First-principles data

Compound; Symmetry; Theory; Largest atomic moment [μB]; Magnetisation [T]; Lead of parallel spins over the best other order [meV per magnetic atom]
rhombohedral Zn3Mn5O8; R-3m; r²SCAN+U; 4.26; 0.35; -46